Calculated properties

compound, space group, case, theory, remark, result
monoclinic Fe2BSb, P21, +2.25% biaxial strain in the (001) plane, r2SCAN, -, mean density of states in a window of roughly ±0.2 eV centred on EF 0.453 states/eV per atom; spin polarisation of the electronic states near the Fermi level -41.42 %; largest local magnetic moment (spin contribution) 2.659 μB
rhombohedral Ge3Si5, R3m, -, r2SCAN, doubtful: it includes the strain energy of another functional's geometry, ΔHf 0.0 eV/atom
tetragonal scandium indium nitride Sc4InN5, I4/m, -, rev-vdW-DF2, -, computed electronic band gap 1.0 eV
PdNiIn3, P3m1, -0.75% uniaxial strain along [11-20], WC, -, computed electronic band gap 0.0 eV